Compound & Space group & Case & Method & Remark & Result \\
\hline
C dangling bond with three Si neighbors and an added Br atom near the polar 4H-SiC/SiO2 interface & - & 0.9 Å into the 4H-SiC from interface 2, the C face, (000-1), of 4H-SiC against SiO2 & HSE06 & one site in one model; its depth differs with its charge & total spin moment in charge state +1 1 μ_B; d(Br–C), shortest bond of the Br atom, q = +1 1.913 angstrom; IAO-based partial atomic charge on Br at total charge +1 0.26 e; largest Hirshfeld-projected spin on any one atom, an O atom, charge state +1 0.17 μ_B \\
amorphous In-Ga-Zn oxide (In:Ga:Zn = 2:3:1) & - & O atom (bonded to 1 In, 1 Ga and 1 Zn; 2.86 Å from the defect) at an O vacancy holding one H (charge -1; as H on metal; the missing O was bonded to 2 In, 1 Ga and 1 Zn; nearest metals In at 2.1 Å, Zn at 2.1 Å, Ga at 2.3 Å, In at 2.9 Å and Ga at 3.4 Å) & HSE06 on r2SCAN geometries & such values missed their lab check; a learned potential made the glass; it may ionize in a larger cell; metals trap two of the electrons, and in HSE06 such forms are almost never as stable as charge +1 & ¹⁷O quadrupolar coupling constant C_Q 4.32 MHz \\
clean wurtzite ZnO(10-10) surface & - & recoil ejection of O from the surface, kick 50° from the outward normal at a random open azimuth to the O atom, which has 3 O-Zn bonds to the surface and is outermost, 1.34 nm² cell at 0 K & r2SCAN molecular dynamics & not checked against measurements; may be off, as the trajectory didn't conserve energy well; a weaker kick sends it skimming sideways, and might free it in the end; from the kinematics of one elastic head-on hit from behind, so not a sputtering threshold & binary-collision lower limit on the He ion energy needed for the threshold recoil 14.7 eV; binary-collision lower limit on the Ne ion energy needed for the threshold recoil 9.54 eV; binary-collision lower limit on the Ar ion energy needed for the threshold recoil 11.5 eV; binary-collision lower limit on the Kr ion energy needed for the threshold recoil 17.5 eV; binary-collision lower limit on the Xe ion energy needed for the threshold recoil 24.3 eV; electron beam energy at the knock-on threshold 64.6 keV \\
sinoite (Si2N2O) & - & P–Al complex (P_Si–Al_Si), charge +1, spin 1/2, about C1 symmetry, nucleus: P with 1 O at 1.52 Å and 3 N at 1.64 to 1.65 Å, part of the defect, 4.05 Å from the atom with the most spin & DD-PBE0 on HSE06 geometries & the isotropic part lacks core polarization & isotropic ³¹P hyperfine coupling constant -0.94 MHz; dipolar ³¹P hyperfine coupling T (A∥ = A_iso + 2T) 0.41 MHz \\
superlattice built from repeated rutile TiO2/GeO2 (101) bilayers & - & 3 and 1 cation planes in turn, stress-free, space group P21/c & r2SCAN+rVV10 & not checked against measurements & normalized projection of the VBM onto O atoms 0.99; Ti weight at the conduction band minimum (CBM) 0.96 \\
Ni(iPr-AMD)2/AlCl3/H2 thermal ALD of Ni2Al3 on Al-terminated Ni2Al3(10-11) & - & doses: 10 Pa for 2 s then 100 Pa for 10 s then 100 Pa for 10 s, with 5 s purges, iPr-amd: N,N'-diisopropylacetamidinate & a mean-field microkinetic model on optB88-vdW//rev-vdW-DF2 (worse than guessing on published processes) & this model missed its lab check; the precursor already loosens a ligand as it lands; the model has no sink for the precursor's carbon, so any that stays limits growth; saturation is unsure, as dense layers rebuild the surface; no growth of Ni2Al3, with solid AlN favoured; that may be false, as this functional puts deposition too far uphill & net growth per cycle (GPC) of Al at 100 °C 0.00 atoms/nm²; net growth per cycle (GPC) of Ni at 100 °C 0.00 atoms/nm²; net growth per cycle (GPC) of Al at 200 °C 0.00 atoms/nm²; net growth per cycle (GPC) of Ni at 200 °C 0.00 atoms/nm²; net growth per cycle (GPC) of Al at 400 °C -0.059 atoms/nm²; net growth per cycle (GPC) of Ni at 400 °C -0.017 atoms/nm² \\
AlAs & - & As vacancy (V_As), net spin 0 μB at charge +1 and 1 μB at charge 0 & HSE06 & one charge is never the lowest (negative U); the carrier changes its orbital on the way; such barriers missed their lab check, and real ones can be far lower & Marcus barrier for conduction-band electron capture by the +1 charge state 0.01 eV; non-radiative hole-capture barrier by Marcus theory, starting from charge state 0 0.31 eV \\
O interstitial near the amorphous Al2O3/amorphous SiO2 interface & - & 3.4 Å into the amorphous Al2O3 from interface 1, bonded to 1 O + 1 Si at charge +1, bonded to 2 Si at charge -2, Fermi level at the VBM of amorphous Al2O3, against O2 molecules & HSE06 & one site in one model; its depth differs with its charge; not checked against measurements & E_f (q = +1) 0.23 eV; E_f (q = -1) 3.94 eV \\
Br-covered W(110) at a coverage of 7.1 Br atoms/nm², starting from the clean surface & - & 0.85 nm² cell & r2SCAN+rVV10 & from a provisional projection & average back-bond ICOHP to W before surface modification (bonds that stay intact, surface W that receives 1 added Br) -2.60 eV; bond-averaged ICOHP for intact back bonds from surface W with 1 added Br to neighboring W, after modification -2.55 eV \\
MgAl2O4 spinel & Fd-3m & interstitial W & HSE06 & a lower state may be missing; spin-orbit coupling matters here, and is left out; less sure for a partly filled d or f shell; the host's gap may be too narrow; this method missed its lab check & transition level ε(-/2-) measured from the VBM 6.74 eV; transition level ε(-/2-) measured down from the CBM 0.44 eV \\
amorphous In-Ga-O with In:Ga = 3:1 & - & In atom (bonded to 5 O; to 6 O without the defect; 2.26 Å from the defect) at an O vacancy (charge +2; the missing O was bonded to 2 In and 1 Ga; nearest metals In at 2.3 Å, Ga at 2.3 Å, In at 2.4 Å, Ga at 3.2 Å and In at 3.4 Å) & LAK on r2SCAN geometries & such values missed their lab check, which had only other elements; a learned potential made the glass; includes a lasting rearrangement of the glass & ¹¹⁵In quadrupole coupling C_Q (eQV_zz/h) 309 MHz \\
ZrSiO4 & I4_1/amd & P–P complex (P_Si–P_Si), in its lowest form at each charge & r2SCAN & the pair may not be bound; not checked against measurements & transition level ε(2+/0) measured from the VBM 4.54 eV; pressure coefficient of ε(+2/0) − EV 18 meV/GPa; pressure coefficient of EC − ε(+2/0) 9 meV/GPa \\